Calculated properties

| Formula | Symmetry | Case | Method | Remark | net spin magnetization integrated over the cell [μ_B] | max. atomic spin moment ms [μ_B] |
|---|---|---|---|---|---|---|
| Ge2LaO8Ta | I-4, #82 | Al_Ge defect (site 1 of 2), 1 in every 4 substituted | PBEsol | - | 0.915 | 0.125 |
| Ba2S3Zn | Pnma, #62 | Va_Zn (q = 0) defect, 48-atom host supercell | r²SCAN | - | 1.994 | 0.505 |
| CsCu3S2 | P-3m1, #164 | As_S defect, 1 in every 12 substituted | r²SCAN | doubtful: the moment doesn't fit the electron count, so bands are partly filled on this k-mesh | 0.556 | 0.081 |
| Cl2Ni6O19V6 | P1, #1 | middle pair | r2SCAN+rVV10 | - | 14 | 1.676 |